DFT results

Task: estimate the r2SCAN result for Ga₁₆NbZr₃₁ in Fmm2, orthorhombic.
Answer: formation energy -0.53 eV atom⁻¹

Q: What does r2SCAN give for Mn₃V₂Ti₃ in Immm, orthorhombic?
A: The mean atomic volume is 13.6 A^3/atom.

Task: estimate the DD-RSH-CAM with spin-orbit coupling result for Mg2CdSe3 in Cc.
Answer: calculated difference between the lowest direct and fundamental band gaps (E_dir − Eg) in DD-RSH-CAM 0.00 eV

Task: estimate the r2SCAN result for Al₃SeS₃ in I4̄3m, cubic.
Answer: formation energy -0.94 eV atom⁻¹